Compound; Symmetry; System; Functional; Remark; Electrical resistivity at T = 295 K for a square cross-section interconnect line with 5 nm width [μΩ cm]; Electrical resistivity at T = 295 K for a square cross-section interconnect line with 10 nm width [μΩ cm]; Electrical resistivity at T = 295 K for a square cross-section interconnect line with 20 nm width [μΩ cm]
ScPtGa; #62; single-crystalline, (010) top surface, I ∥ [100], specularity parameter p = 0 at all surfaces; r2SCAN + a Boltzmann size-effect model; "not checked against measurements; its bulk resistivity comes from a calculation that missed its lab check"; 34.2; 28.0; 24.9